When ScGaAlN3 (space group I4mm) (+4.5% biaxial strain in the (110) plane) is calculated with DFT (PBEsol), the softest optical mode frequency at q = 0 (negative if unstable) is -188.4 cm⁻¹.

When BaHfV2O8 (space group P-3m1) is calculated with DFT-LDA, the softest optical mode frequency at q = 0 (negative if unstable) is -31.42 cm⁻¹.

When Mo2IrNi (space group I4/mmm) is calculated with DFT (PBEsol), the softest optical mode frequency at q = 0 (negative if unstable) is 127.0 cm⁻¹, the ab-plane electron-phonon resistivity at 300 K is 21.10 micro-ohm cm, the c-axis electron-phonon resistivity at 300 K is 54.79 micro-ohm cm, the electron-phonon coupling parameter is 0.995 and the electronic MFP λ_e (T = 300 K) is 5.509 nm.

When Hf3PbO8 (space group Immm) ((001)-plane biaxial strain: -1%) is calculated with DFT (r2SCAN), the softest optical mode frequency at q = 0 (negative if unstable) is 54.22 cm⁻¹, the average ε_∞ is 4.711 and the mean long-wavelength refractive index is 2.170.

When ordered CdS0.25Se0.75 (space group I-42m) is calculated with DFT (PBEsol), the softest optical mode frequency at q = 0 (negative if unstable) is 42.97 cm⁻¹.

When Hf3Au6Zn2Ga (space group Immm) is calculated with DFT (PBEsol), the softest optical mode frequency at q = 0 (negative if unstable) is 20.57 cm⁻¹.

When Ti2Ni (space group I4/mmm) ((001)-plane biaxial strain: +1.2%) is calculated with PET-OMAD-S (machine-learned potential), the softest optical mode frequency at q = 0 (negative if unstable) is 179.5 cm⁻¹.

We ran HSEsol+SOC on LiCu3TiTe4 (space group P-43m) (+4.5% biaxial strain in the (111) plane) and found that its softest optical mode frequency at q = 0 (negative if unstable) is 56.81 cm⁻¹.

We ran DFT (PBEsol) on Zr2Mo2CN (space group P2/m) and found that its softest optical mode frequency at q = 0 (negative if unstable) is 122.0 cm⁻¹, its electron-phonon coupling parameter is 0.341 and its electronic MFP λ_e (T = 300 K) is 6.428 nm.

We ran DFT (PBEsol) on δ′-NbN (space group P63/mmc) and found that its softest optical mode frequency at q = 0 (negative if unstable) is 178.3 cm⁻¹, its ab-plane electron-phonon resistivity at 300 K is 15.86 micro-ohm cm, its c-axis electron-phonon resistivity at 300 K is 12.72 micro-ohm cm, its electron-phonon coupling parameter is 0.186 and its electronic MFP λ_e (T = 300 K) is 15.44 nm. In the lab, NbN (cubic, Fm-3m) shows a resistivity of 58 μΩ cm. In the lab, NbN (fcc, Fm-3m) shows a resistivity of 78 μΩ cm. In the lab, NbN (phase not stated) shows an electron–phonon coupling constant of 0.95 (femtosecond pump-probe reflectivity).

When Mg3V2O8 (space group Cmce) is calculated with DFT (PBEsol), the softest optical mode frequency at q = 0 (negative if unstable) is 136.2 cm⁻¹, the average ε_∞ is 3.798 and the mean long-wavelength refractive index is 1.949.

We ran BEEF-vdW on LiO2Cl (space group Cmcm) (under 3 GPa) (remark: doubtful: the result may have an error that comes from the set-up or the analysis) and found that its softest optical mode frequency at q = 0 (negative if unstable) is -177.1 cm⁻¹.

When MgCdZnO3 (space group P-3m1) (ε_[0001] = -3%, uniaxial) is calculated with DFT (r2SCAN), the softest optical mode frequency at q = 0 (negative if unstable) is 65.27 cm⁻¹, the average ε_∞ is 4.401 and the mean long-wavelength refractive index is 2.098.

When Ag2ZnPbTe4 (space group I-42m) is calculated with SevenNet-l3i5 (machine-learned potential), the softest optical mode frequency at q = 0 (negative if unstable) is 19.96 cm⁻¹.

When YRhIn2 (space group Cmcm) ((100)-plane biaxial strain: +1.6%) is calculated with DFT (r2SCAN), the softest optical mode frequency at q = 0 (negative if unstable) is 80.62 cm⁻¹.

When Au3Zn2Al (space group Cmmm) (at 5 GPa) is calculated with hybrid DFT (HSE06), the softest optical mode frequency at q = 0 (negative if unstable) is 18.25 cm⁻¹.

We ran PET-OMAD-S (machine-learned potential) on Ti3CN2 (space group P-3m1) and found that its softest optical mode frequency at q = 0 (negative if unstable) is 189.0 cm⁻¹.

We ran PET-OMat-S (machine-learned potential) on TiAl3-type VPt3 and found that its softest optical mode frequency at q = 0 (negative if unstable) is 101.1 cm⁻¹.

When MgSr2Zn (space group P4/mmm) is calculated with MACE-MPA-0 (machine-learned potential), the softest optical mode frequency at q = 0 (negative if unstable) is 69.40 cm⁻¹.

When ScNaF4 (space group P4/mmm) is calculated with DFT (r2SCAN), the softest optical mode frequency at q = 0 (negative if unstable) is 128.7 cm⁻¹, the average ε_∞ is 2.347, the mean long-wavelength refractive index is 1.532 and the optical anisotropy Δn (n_e − n_o) is -0.091. When ScNaF4 (hexagonal) is measured, the refractive index is 1.431 (at 589 nm, in the basal plane).

When ZrRuIrAl (space group F-43m) is calculated with DFT (r2SCAN), the softest optical mode frequency at q = 0 (negative if unstable) is 191.0 cm⁻¹.

We ran DFT (PBEsol) on YTaO4 (space group P4/nbm) and found that its softest optical mode frequency at q = 0 (negative if unstable) is 39.86 cm⁻¹, its average ε_∞ is 4.771, its mean long-wavelength refractive index is 2.184 and its optical anisotropy Δn (n_e − n_o) is 0.041.

When AgCuGa2O4 (space group P-6m2) (under 4.5 GPa) is calculated with MACE-MPA-0 (machine-learned potential), the softest optical mode frequency at q = 0 (negative if unstable) is 46.18 cm⁻¹.

We ran DFT (PBEsol) on La3YAl4S12 (space group Pm) and found that its softest optical mode frequency at q = 0 (negative if unstable) is 79.70 cm⁻¹, its average ε_∞ is 8.080 and its mean long-wavelength refractive index is 2.842.